DFT results

C<sub>11</sub>H<sub>12</sub>Br<sub>2</sub>N<sub>2</sub>Pd in P-1
functional: r²SCAN+rVV10
calculated band gap: 1.4 eV

CrV<sub>2</sub>Te<sub>3</sub>Se in Cm
functional: DFT-r2SCAN
field gradient Vzz (Cr): -0.32 ×10²¹ V/m²
field gradient's asymmetry (Cr): 0.97
quadrupole coupling size (Cr): 1.16 MHz
highest NQR line (Cr): 0.664 MHz
field gradient Vzz (Se): -4.15 ×10²¹ V/m²
field gradient's asymmetry (Se): 0.22

Hf<sub>2</sub>Zr<sub>3</sub>Al in Pmc2<sub>1</sub>
functional: DFT-r2SCAN
interband ε2 (0.5 eV): 59
interband ε2 (0.75 eV): 52
interband ε2 (1 eV): 46
interband ε2 (1.25 eV): 42
interband ε2 (1.5 eV): 35
interband ε2 (2 eV): 26

EuVF6 in R-3
functional: r²SCAN+U
volume: 15 Å³/atom

Co<sub>5</sub>Ni in Cmmm
functional: DFT-r2SCAN
volume: 11 Å³/atom

Y<sub>2</sub>Sc<sub>3</sub>S<sub>7</sub> in C2/m
functional: DFT-r2SCAN
electrons per atom (filled shells, Y 4d): 1.8
electrons per atom (filled shells, Sc 3d): 1.7
electrons per atom (filled shells, S 3p): 4.8
band centre from the Fermi level (filled shells, S 3p): -4.39 eV

Cs<sub>2</sub>SeBr<sub>4</sub> in I4/mmm
functional: r²SCAN+rVV10
mean electron mass: 0.75 m_e

Cu<sub>2</sub>InGaSe<sub>4</sub> in I-42m
functional: DFT-r2SCAN
bulk over shear modulus: 2.42
longitudinal sound speed: 4.26 km/s
transverse sound speed: 2.20 km/s
mean sound speed: 2.46 km/s
Debye temperature: 257 K
minimum lattice thermal conductivity: 0.59 W/(m K)

Pd<sub>15</sub>Sn<sub>4</sub>Bi in P4/mmm
functional: DFT-r2SCAN
absorption of a small sphere in water (400 to 700 nm): 13 μm²/μm³
absorption of a small sphere in water (700 to 1350 nm): 2.6 μm²/μm³

Cs<sub>3</sub>Y<sub>2</sub>(NH<sub>2</sub>)<sub>9</sub> in R-3c
functional: DFT-r2SCAN
mean Bader charge (Cs): 0.83 e
mean Bader charge (Y): 2.22 e
mean Bader charge (N): -1.39 e
mean Bader charge (H): 0.31 e

CsLu<sub>2</sub>Cu<sub>3</sub>Se<sub>5</sub> in Cmcm
functional: DFT-r2SCAN
quadrupole coupling size (Lu): 501 MHz
highest NQR line (Lu): 105 MHz

La3Fe4Al2 in C2/m
functional: DFT-r2SCAN
resistivity times mean free path along worst axis: 55.6 ×10⁻¹⁶ Ω m²

TlICl<sub>4</sub> in Fddd
functional: r²SCAN with spin–orbit coupling
valence spin splitting: 0.00 meV
valence spin splitting coefficient α: 0.00 eV Å
conduction spin splitting: 0.00 meV
conduction spin splitting coefficient α: 0.00 eV Å

Na<sub>2</sub>MnTiS<sub>4</sub> in P2/m
functional: DFT-r2SCAN
states at the Fermi level per eV per atom of its element (Mn 3d): 0.25
states at the Fermi level per eV per atom of its element (Ti 3d): 0.53
states at the Fermi level per eV per atom of its element (S 3p): 0.14

MoF<sub>5</sub> in Pbcm
functional: r²SCAN+U+rVV10 shifted to the HSE06 gap
refractive index at long wavelengths: 1.66
electronic permittivity: 2.74
refractive index at 589 nm: 1.69
birefringence at long wavelengths: 0.052
birefringence at 589 nm: 0.052
onset of direct absorption at 1 per μm: 2.92 eV

CrMn<sub>3</sub>Ge in Cm
functional: DFT-r2SCAN
quadrupole coupling size (Ge): 9.24 MHz
highest NQR line (Ge): 1.54 MHz

AgIn in P2<sub>1</sub>/m
functional: DFT-r2SCAN
states at the Fermi level per eV per atom of its element (Ag 4d): 0.041
states at the Fermi level per eV per atom of its element (In 5s): 0.11
states at the Fermi level per eV per atom of its element (In 5p): 0.32

Zn<sub>3</sub>Ti<sub>2</sub>O<sub>7</sub> in Cmc2<sub>1</sub>
functional: DFT-r2SCAN
electrons per atom (filled shells, Zn 3d): 9.9
band centre from the valence band top (filled shells, Zn 3d): -4.41 eV
electrons per atom (filled shells, Ti 3d): 1.9
band centre from the valence band top (filled shells, Ti 3d): -3.34 eV
electrons per atom (filled shells, O 2p): 5.1
band centre from the valence band top (filled shells, O 2p): -2.54 eV

Cs<sub>5</sub>Sb<sub>2</sub>Br<sub>12</sub> in C2/m
functional: r²SCAN+rVV10
states at the Fermi level: 0.34 per eV per atom

LiCdScCl<sub>6</sub> in P-31c
functional: DFT-r2SCAN
electron density of states mass: 19 m_e
effective density of conduction states at 300 K: 2.1e+21 per cm³
distance to the next conduction band: 0.00 eV
hole mass: 5.1 m_e
hole density of states mass: 7.6 m_e
effective density of valence states at 300 K: 5.2e+20 per cm³

Ca<sub>3</sub>YZn<sub>4</sub> in P4/mmm
functional: DFT-r2SCAN
resistivity times mean free path along worst axis: 18.3 ×10⁻¹⁶ Ω m²

BaFeCr<sub>2</sub>O<sub>8</sub> in P-1
functional: r²SCAN+U
bulk over shear modulus: 0.92
longitudinal sound speed: 3.64 km/s
transverse sound speed: 2.43 km/s
mean sound speed: 2.65 km/s
Debye temperature: 320 K
minimum lattice thermal conductivity: 0.78 W/(m K)

SrLaFeTiO<sub>6</sub> in F-43m
functional: r²SCAN+U
field gradient Vzz (Sr): 0.00 ×10²¹ V/m²
field gradient Vzz (La): 0.00 ×10²¹ V/m²
field gradient Vzz (Fe): 0.00 ×10²¹ V/m²
field gradient Vzz (Ti): -0.042 ×10²¹ V/m²
field gradient's asymmetry (Ti): 0.00
quadrupole coupling size (Ti): 0.248 MHz

Sc<sub>6</sub>PtAs<sub>2</sub>Se<sub>3</sub> in C2/m
functional: DFT-r2SCAN
elastic constant (C46): -9.2 GPa